Simulation summary

Q: What does LAK on r²SCAN geometries give for AlSb (F-43m) with 6.25% of the Sb atoms replaced by Te (1.1×10²¹ cm⁻³) (periodically arranged neutral impurities, cell dimensions from r2SCAN+rVV10 for the undoped crystal, no spin-orbit interaction) (remark: not checked against measurements; the sampled k-points may miss some valleys)?
A: The electron Fermi energy (E_F − E_c) with the donors replaced by host atoms and their electrons compensated by jellium is 0.258 eV.

Q: What does DFT-r2SCAN give for wurtzite CdSe (P63mc) with Cl on 1.39% of the Se sites (2.4×10²⁰ cm⁻³) (periodic array of neutral dopants, at the undoped r2SCAN+rVV10 lattice, no spin-orbit coupling) (remark: not checked against measurements)?
A: The electron Fermi energy (E_F − E_c) with the donors replaced by host atoms and their electrons compensated by jellium is 0.815 eV.

Task: estimate the DFT-r2SCAN result for ZnTe (F-43m) with 6.25% of the Te atoms replaced by I (1.1×10²¹ cm⁻³) (periodically arranged neutral impurities, cell dimensions from r2SCAN+rVV10 for the undoped crystal, no spin-orbit interaction) (remark: not checked against measurements; the sampled k-points may miss some valleys).
Answer: electron Fermi energy referenced to the conduction band edge 0.709 eV

Task: estimate the TASK on r²SCAN geometries result for AlAs (F-43m) with 6.25% of the Al atoms replaced by Si (1.4×10²¹ cm⁻³) (regularly spaced neutral dopants, constrained to the pristine r2SCAN cell, no SO coupling) (remark: not checked against measurements).
Answer: Fermi level position above the conduction band edge of the undoped host in the rigid-band approximation (RBA) at the same electron count 0.521 eV and g(E_F) of the undoped host in the rigid-band model at equal electron concentration 4.7e+21 per eV per cm³

Q: What does DFT-r2SCAN give for Pmc21 MgZnO2 doped with 1.3×10^21 cm^-3 Nb on Zn sites (6.25% substitution) (ordered alloy, neutral dopants in a periodic supercell, undoped r2SCAN lattice parameters, without SOC) (remark: not checked against measurements)?
A: The Fermi level position above the conduction band edge of the undoped host in the rigid-band approximation (RBA) at the same electron count is 1.096 eV and the g(E_F) of the undoped host in the rigid-band model at equal electron concentration is 2.3e+21 per eV per cm³.

Task: estimate the DFT-r2SCAN result for InGaZnO4 (R3m) containing 3.1×10²¹ cm⁻³ of Br_O defects (6.25% of O sites) (layered host with Ga and Zn in separate planes, neutral periodic dopants, site surrounded by 1 Ga and 3 Zn, undoped r2SCAN lattice kept, Wyckoff site symmetry 3m, no SOC) (remark: not checked against measurements; the structure may be peculiar to so small a cell).
Answer: Fermi level position above the conduction band edge of the undoped host in the rigid-band approximation (RBA) at the same electron count 1.979 eV and g(E_F) of the undoped host in the rigid-band model at equal electron concentration 3.4e+21 per eV per cm³

Q: What does LAK on r²SCAN geometries give for MgZnO2 (Pmc21) with Ce on 12.5% of the Mg sites (2.6×10²¹ cm⁻³) (ordered alloy, periodic array of neutral dopants, at the undoped r2SCAN lattice, no spin-orbit coupling) (remark: not checked against measurements)?
A: The Fermi level position above the conduction band edge of the undoped host in the rigid-band approximation (RBA) at the same electron count is 1.553 eV and the g(E_F) of the undoped host in the rigid-band model at equal electron concentration is 3.4e+21 per eV per cm³.

Q: What does TASK on r²SCAN geometries give for InGaZnO4 (R3m) doped with bromine to 7.7×10²⁰ atoms/cm³ (1.56% of the oxygen sites) (Ga and Zn each in their own layers, supercell of neutral dopants, dopant site with 1 Ga and 3 Zn nearest neighbors, lattice constants from undoped r2SCAN, SOC not included) (remark: not checked against measurements)?
A: The electron Fermi energy referenced to the conduction band edge is 0.933 eV.

Q: What does DFT-r2SCAN give for AlAs:S (F-43m, N_S = 3.4×10²⁰ cm⁻³, 1.56% of As sites) (regularly spaced neutral dopants, constrained to the pristine r2SCAN cell, no SO coupling) (remark: not checked against measurements)?
A: The Fermi level position above the conduction band edge of the undoped host in the rigid-band approximation (RBA) at the same electron count is 0.218 eV and the g(E_F) of the undoped host in the rigid-band model at equal electron concentration is 2.6e+21 per eV per cm³.

Task: estimate the TASK on r²SCAN geometries result for heavily hafnium-doped GaN (P63mc, 6.25% of the gallium replaced, 2.7×10²¹ dopant atoms/cm³) (regularly spaced neutral dopants, constrained to the pristine r2SCAN cell, no SO coupling) (remark: not checked against measurements).
Answer: Fermi level position above the conduction band edge of the undoped host in the rigid-band approximation (RBA) at the same electron count 1.897 eV and g(E_F) of the undoped host in the rigid-band model at equal electron concentration 3.5e+21 per eV per cm³

Q: What does TASK on r²SCAN geometries give for heavily vanadium-doped ZnO (P63mc, 6.25% of the zinc replaced, 2.6×10²¹ dopant atoms/cm³) (regularly spaced neutral dopants, constrained to the pristine r2SCAN cell, no SO coupling) (remark: not checked against measurements; the band is ill-defined, so it's taken as rigid; the Fermi level is uncertain; dopant states pin the Fermi level, so the carrier count is an estimate)?
A: The electron Fermi energy referenced to the conduction band edge is 1.474 eV.

Task: estimate the LAK on r²SCAN geometries result for InAlP2:Se (space group P-4m2) with Se substituting 1.56% of P, [Se_P] = 3.4×10²⁰ cm⁻³ (ordered alloy, neutral dopants in a periodic supercell, undoped r2SCAN lattice parameters, without SOC) (remark: not checked against measurements).
Answer: Fermi level position above the conduction band edge of the undoped host in the rigid-band approximation (RBA) at the same electron count 0.172 eV and g(E_F) of the undoped host in the rigid-band model at equal electron concentration 3.7e+21 per eV per cm³